DFT results

| Compound | Symmetry | System | Theory | Remark | Result |
|---|---|---|---|---|---|
| H-terminated Si(111) (one H per surface Si atom) | - | etch step (*Si)GeI3 → *SiI + GeI2(g) (GeI2 leaving), A<sub>cell</sub> = 1.15 nm² | RPBE//r²SCAN+rVV10 | r2SCAN+rVV10 missed its lab check on barriers | activation energy E<sub>a</sub> 0.82 eV |
| SiH<sub>2</sub>Cl<sub>2</sub>* → SiH<sub>2</sub>Cl* + Cl* step on the Si-terminated PtSi(011) slab (axes b < a < c) | - | - | RPBE//rev-vdW-DF2 | - | energy of the activated complex relative to the reactant in the gas phase 0.89 eV |
| gas-phase reaction SbCl3(NHMe2) → SbCl3 + HNMe2 | - | - | PBE0-D3(BJ) | - | initial-state Sb-N bond length for the ligand that is lost 2.598 Å; summed Wiberg-Mayer bond order to the departing ligand 0.23; k<sub>rel</sub> (relaxed force constant) of the bond undergoing dissociation 38 N/m; net Bader charge on the leaving group in the reactant 0.09 e; ΔE<sub>elec</sub> for dissociation into unrelaxed fragments 76 kJ/mol |
| TiC (100), bare | - | reaction HfCl4 → HfCl3* + Cl* at a full inhibitor layer of butanethiol (bound by BuSH → C4H9S* + H*; 2.5 per nm²), supercell area 1.21 nm², p<sub>gas</sub> = 10 Pa | transition-state theory on optB88-vdW//r²SCAN+rVV10 | not checked against measurements; an unconfirmed saddle; with estimated vibrations | k<sub>B</sub> T² d ln k/dT for the reaction from the adsorbed state at 250 °C 0.93 eV; base-10 logarithm of the unimolecular rate constant from the adsorbed state in s⁻¹ at 250 °C 4.2; log k<sub>b</sub> (base 10, backward reaction, s⁻¹) at 250 °C 10.1; log10 of the forward rate per site in s⁻¹ at 250 °C, ignoring the reverse reaction 3.8 |
| amorphous HfO<sub>2</sub> surface with an F coverage of 6.7 nm⁻² | - | reaction Hf(acac)* + F* + Hacac(g) → Hf(acac)2* + HF(g) at a top Hf atom (originally bonded to 5 F and 1 O), 1.19 nm² slab cell | ωB97M-V//r²SCAN+rVV10 | not checked against measurements; a state may be metastable; crowded by its periodic images; one patch of a glass that a learned potential made; the surface is metastable, as it has a lower form | reaction energy of the ligand's uptake -0.21 eV |
| a-In–Ga–Zn–O with cation ratio In:Ga:Zn = 3:1:1 | - | In atom (neighbours O at 2.04, 2.19, 2.20 and 2.26 Å; nearest metal Ga at 3.02 Å; 2.04 Å from the defect) at an O vacancy (charge +1; the missing O was bonded to 2 In and 1 Ga; nearest metals Ga at 1.8 Å, In at 2.0 Å, In at 2.9 Å, In at 3.3 Å and Zn at 3.3 Å) | LAK on r²SCAN geometries | a learned potential made the glass; this form is never the stable one in HSE06 | s-orbital spin population in the atom's PAW sphere 0.069 electrons; p component of the local spin magnetization in the PAW sphere 0.050 electrons; d contribution to the atomic spin moment inside the PAW sphere 0.009 electrons |
| wurtzite-type AlN with yttrium on 25% of the cation sites, filling adjoining basal planes sequentially | - | relaxed lattice, Al<sub>36</sub>Y<sub>12</sub>N<sub>48</sub> simulation cell | r2SCAN | the cell is held, and may deform if free | clamped static relative permittivity perpendicular to the c axis 10.71; static dielectric constant along c at fixed strain 10.15 |
| (100) facet of HfN, Hf/N-terminated, with adsorbed CH<sub>3</sub> | - | slab cell with a surface area of 1.03 nm² | rev-vdW-DF2 | not checked against measurements; the surface itself rearranges; at best metastable in rev-vdW-DF2; a forced packing, past saturation; the program warned about an electronic state | adsorption energy per adsorbate averaged over the adlayer, 13.6 per square nanometre, negative if bound -1.02 eV |
| CH<sub>2</sub>CH adsorbed on the Rh (111) facet | - | - | rev-vdW-DF2 | - | net QTAIM charge on the adsorbate -0.24 e; ΔΦ<sub>ads</sub> at an area of 1.01 nm² per adsorbate -0.40 eV; upper end of the adsorbate's harmonic vibrational spectrum 3069 1/cm |
| gas-phase dissociative electron attachment e⁻ + Hf(NMe2) → Hf + NMe2⁻ | - | - | B2GP-PLYP-D3(BJ)//ωB97X-D3(BJ) | not checked against measurements; an atom's spin-orbit lowering may be too small | 0 K thermochemical threshold energy 3.57 eV |
| Al vacancy on Al-terminated fluorite AuAl2(111) | - | bulk-terminated, minimum-surface-energy termination | RPBE + transition-state theory with r²SCAN vibrations | the same calculation in r2SCAN missed its lab check on pure metals' adatoms; this ideal face wouldn't be stable in equilibrium | log₁₀(D<sub>d</sub> / cm² s⁻¹) at 300 °C -7.4 |
| Cu2O(100) with 5.6 bridging OH per nm² (a model of copper's native oxide) | - | reaction Ru(EtCp)2 → C14H17Ru* + H* (by C-H scission, and then H2O leaves to the gas, taking the surface's OH with it; Ru(EtCp)2 = bis(ethylcyclopentadienyl)ruthenium), 1.43 nm² cell | optB88-vdW//r²SCAN+rVV10 | r2SCAN+rVV10 missed its lab check on barriers | ΔE‡ (from the adsorbed state) 1.66 eV; energy of the transition state with respect to the separated reactants 0.49 eV |
| gaseous Ir(CO) | - | name: carbonyliridium | ωB97M-V//ωB97X-D3(BJ) | - | Ir 6s contribution to the orbital from which the electron is removed in vertical ionisation 50 %; Ir 5d contribution to the orbital from which the electron is removed in vertical ionisation 46 %; hole-orbital RMS radius (vertical ionisation) 1.5 Å |
| aqueous cleavage of the Hf-N bond of Hf(NH2)3-NHHf(NH2)3 (a cluster model of a nitrogen-rich nitride of Hf) by H3PO4 | - | 3 additional explicit water molecules, 1 M etchant, pathway in which the metal first binds the incoming group | r²SCAN-D4/SMD//B3LYP-D4 | this method missed its lab check; another path, with a much lower barrier, may be taken instead; the metal has fewer neighbors than in many solids, so may react far more easily than its film; the metal may hold too few waters; ωB97M-V's barriers on metals are below measured ones; forms with a further bridge, which can be much lower, were left out | Gibbs free energy of activation ΔG‡ at 25 °C for the greatest climb from the reactants or any previously reached minimum 74.8 kJ/mol; log10 of the reaction rate per bond in 1/s from the Eyring equation at 25 °C with 1 M etchant -0.3 |
| surface decomposition of MoO<sub>2</sub>Br* to MoOBr* + O* on the Si termination of Mo<sub>3</sub>Si(110) | - | - | harmonic transition-state theory on rev-vdW-DF2 | this method missed its lab check on barriers | decadic logarithm of the forward rate coefficient in s⁻¹ at 200 °C 4.8; decadic logarithm of the forward rate coefficient in s⁻¹ at 300 °C 6.2; decadic logarithm of the forward rate coefficient in s⁻¹ at 400 °C 7.3; log10 of the reverse rate coefficient in s⁻¹ per surface site at 300 °C, for unit coverages of the reacting species 7.3 |
| α-aluminum oxide | R-3c | Al<sub>i</sub>, charge 0, spin 1/2, about C3 symmetry, nucleus: O with 3 Al at 1.75 to 1.80 Å, 2.94 Å from the atom with the most spin, mean of 3 alike | r²SCAN on HSE06 geometries | the state is in doubt; the sign means little, as η is near 1 | quadrupolar coupling constant χ of oxygen-17 -3.30 MHz |
| B + Fe system (two neutral atoms in free space) | - | Fe → B (at rest), vs. E<sub>lab</sub>, classical scattering on the repulsive part of V(r), lowest state found | scalar-relativistic r²SCAN | not checked against measurements | S<sub>n</sub>(E = 617 eV) 288 eV Å²; S<sub>n</sub>(E = 1850 eV) 493 eV Å²; S<sub>n</sub>(E = 6166 eV) 721 eV Å²; S<sub>n</sub>(E = 18498 eV) 873 eV Å² |
| gas-phase reaction SiH3(SMe) → SiH2 + MeSH | - | - | PBE0-D3(BJ) | - | magnitude of the imaginary vibrational frequency at the first-order saddle point 805 1/cm; transition-state Si-H bond length (bond being broken) 1.683 Å; transition-state Si-S bond length (bond being broken) 2.418 Å; forming S-H bond length in the transition state 1.561 Å |
| Si–O bond scission via acidic hydrolysis with H<sub>3</sub>O⁺(aq) in the Si(OH)<sub>3</sub>–OB(OH)<sub>2</sub> cluster model of borosilicate glass | - | plus 3 explicit H2O, etchant conc. 1 M, proceeding associatively | r²SCAN-D4/SMD//B3LYP-D4 | this method missed its lab check; the change with temperature is unreliable; probably too high, as the hydronium must stay beside the bond | log10 of the reaction rate per bond in 1/s from the Eyring equation at 80 °C with 1 M etchant -0.1; log10 of the reaction rate per bond in 1/s from the Eyring equation at 160 °C with 1 M etchant 0.4 |
| amorphous InGaZnO<sub>4</sub> network | - | reaction In-O + H2O → In-OH + H-O of one molecule with one In-O bond, at one 2.13 Å bond picked for a low transition state, with the attacked In bonded to 5 O, and the leaving O to 1 Ga and 2 In at angles of 94° and 120° to the bond, in the product | r²SCAN+rVV10 | a learned potential made the glass; other bonds change too; the attacked bond doesn't fully break | In–O distance (attacked atom to leaving atom) 2.47 Å; In–O distance (attacked atom to the molecule's O) 2.14 Å; distance between the attacking molecule's oxygen and the transferring hydrogen 1.80 Å; distance between the leaving-group oxygen and the transferring hydrogen 0.98 Å |
| gaseous SnMe(NMe2) | - | name: (dimethylamido)(methyl)tin | binary-encounter-Bethe (BEB) theory on Hartree-Fock orbitals with an ωB97M-V threshold | not checked against measurements | electron-impact ionization rate constant (Maxwellian EEDF, T<sub>e</sub> = 2 eV) 8.7e-16 m³/s; electron-impact ionization rate constant (Maxwellian EEDF, T<sub>e</sub> = 3 eV) 5.2e-15 m³/s; electron-impact ionization rate constant (Maxwellian EEDF, T<sub>e</sub> = 5 eV) 2.7e-14 m³/s; electron-impact ionization rate constant (Maxwellian EEDF, T<sub>e</sub> = 10 eV) 1.2e-13 m³/s |
| SiHBr<sub>3</sub>* → SiBr<sub>3</sub>* + H* on Mo(110) | - | - | RPBE//rev-vdW-DF2 | not checked against measurements | ΔE<sub>rxn</sub> (species adsorbed separately) -1.12 eV |
| clean RuAl(110) slab | - | F atom (bonded to Al and Ru of the surface) of reacted SF4 (split into FS (on Ru), F (on Al) and 2 × F (on Al and Ru)), 1.00 nm⁻² coverage | PBEsol ΔSCF on r²SCAN+rVV10 geometries | not checked against measurements; other products may be lower | F 1s binding energy shift relative to the average over inequivalent F atoms bonded to S in gas-phase SF<sub>4</sub>, with the adsorbate-free surface's work function added -4.86 eV |
| amorphous In-Zn oxide (In:Zn = 1:3) | - | 18 O atoms (those within 4 Å of the defect) at an O vacancy holding one H (charge -1; as H on metal; the missing O was bonded to 1 In and 3 Zn; nearest metals Zn at 1.5 Å, Zn at 1.7 Å, Zn at 1.8 Å, Zn at 2.6 Å and Zn at 2.9 Å) | r2SCAN | not checked against measurements; a learned potential made the glass; metals trap two of the electrons, and in HSE06 such forms are almost never as stable as charge +1; without the cell's charged background, about 0.2 eV higher per unit of positive charge | mean initial-state O 1s core-level shift (CLS) in binding energy vs. the same atoms without the defect -0.06 eV |
| H loss from cyclo[CH(CH<sub>3</sub>)CH<sub>2</sub>CH<sub>2</sub>CH<sub>2</sub>CH<sub>2</sub>]* to the surface, giving cyclo[C(CH<sub>3</sub>)CH<sub>2</sub>CH<sub>2</sub>CH<sub>2</sub>CH<sub>2</sub>]* + H*, on Pt(111) | - | - | r²SCAN+rVV10//rev-vdW-DF2 | the same calculation in rev-vdW-DF2 missed its lab check | activation energy from the adsorbed reactant 0.71 eV; energy of the activated complex relative to the reactant in the gas phase -0.26 eV |
| Ba-doped, O-deficient tetragonal ZrO<sub>2</sub> (P42/nmc) with Ba on 3.12% of cation sites and compensating vacancies on 1.56% of O sites | - | in-plane lattice fixed to the polar phase's (111) plane at 0% biaxial strain, most stable orientation of this phase, one Zr<sub>31</sub>BaO<sub>63</sub> special quasirandom structure | r²SCAN+rVV10 | - | effective coordination number around Ba 7.4; mean Ba bond length 2.584 Å; effective coordination number around Zr 6.5; mean Zr bond length 2.149 Å; effective coordination number around O 3.3; mean O bond length 2.152 Å |
| SiH3OC(CH3)(CHC(CH3)(O)) adsorbed on Sc/Si-terminated ScSi(010) (axes c < a < b) | - | - | detailed balance with unit sticking on optB88-vdW//rev-vdW-DF2 | the same calculation in rev-vdW-DF2 missed its lab check on binding energies; the program warned about an electronic state; a lower, chelated state may have been missed | log10 k<sub>des</sub> (s⁻¹) at 200 °C -18.9; log10 k<sub>des</sub> (s⁻¹) at 300 °C -12.1; log10 k<sub>des</sub> (s⁻¹) at 400 °C -7.3 |
| gaseous Te(OH)(OEt) | - | name: ethoxo(hydroxo)tellurium | ωB97X-D3(BJ) | - | Te partial atomic charge (Hirshfeld) 0.32 e; q<sub>Hirshfeld</sub>(OH) -0.14 e; Hirshfeld partial charge of the ethoxo group -0.18 e |
| pair of neutral Sc atoms in vacuum | - | lowest-lying state found, unrestricted orbitals | scalar-relativistic r²SCAN | - | ⟨S²⟩ value at R = 0.5 Å 0.00; ⟨S²⟩ value at R = 0.6 Å 0.00; ⟨S²⟩ value at R = 0.7 Å 0.00; ⟨S²⟩ value at R = 0.8 Å 2.00; ⟨S²⟩ value at R = 0.9 Å 1.00; ⟨S²⟩ value at R = 1 Å 6.01 |
| gaseous SnOF2 | - | name: difluorooxotin | ωB97X-D3(BJ) | - | harm. freq. (mode 1/6, ascending) 149 1/cm; harm. freq. (mode 2/6, ascending) 162 1/cm; harm. freq. (mode 3/6, ascending) 196 1/cm; harm. freq. (mode 4/6, ascending) 650 1/cm; harm. freq. (mode 5/6, ascending) 660 1/cm; harm. freq. (mode 6/6, ascending) 858 1/cm |
| α-quartz silicon dioxide | - | V<sub>Si</sub>–H<sub>i</sub> complex, charge -1, atom: Si with 4 O at 1.56 to 1.66 Å, 2.8 Å from the defect | PBEsol ΔSCF on r²SCAN geometries | such values missed their lab check; the frozen core may make Si's shifts 10 to 20% too large | Si 2p core-level shift (CLS) referenced to the ideal bulk crystal -2.00 eV |
| the reaction (CH3)3CNH2* → CH3C(CH2)(CH3)NH2* + H* on Cu(111) | - | - | harmonic transition-state theory on r²SCAN+rVV10//rev-vdW-DF2 | the same calculation in rev-vdW-DF2 missed its lab check on barriers | decadic logarithm of the forward rate coefficient in s⁻¹ at 200 °C -1.1; decadic logarithm of the forward rate coefficient in s⁻¹ at 300 °C 1.3; decadic logarithm of the forward rate coefficient in s⁻¹ at 400 °C 2.9; log10 of the reverse rate coefficient in s⁻¹ per surface site at 300 °C, for unit coverages of the reacting species 6.5; log10 of the reactive sticking coefficient at 300 °C -6.4 |